Simulation summary

[GGA-PBEsol] Zn3SeTe2 in Pmm2 (remark: doubtful): orientationally averaged electronic relative permittivity εr,∞ = 8.696, Tr(κL)/3 at 300 K = 10.03 W/m·K, isotropic average of the lattice thermal conductivity tensor at 300 K in the absence of isotopic disorder = 10.33 W/m·K, long-wavelength index of refraction (isotropic average) = 2.949
[EV93] NaAg₄Cl₅ in #139: orientationally averaged electronic relative permittivity εr,∞ = 3.890, long-wavelength index of refraction (isotropic average) = 1.972, optical anisotropy Δn (ne − no) = -0.026
[r2SCAN+D3(BJ)] Cs2HfBr5I in I4mm, +2% uniaxial strain along [110]: orientationally averaged electronic relative permittivity εr,∞ = 3.203, long-wavelength index of refraction (isotropic average) = 1.790
[GGA-PBEsol] AlGa3CO4 in Cc: orientationally averaged electronic relative permittivity εr,∞ = 3.874, long-wavelength index of refraction (isotropic average) = 1.968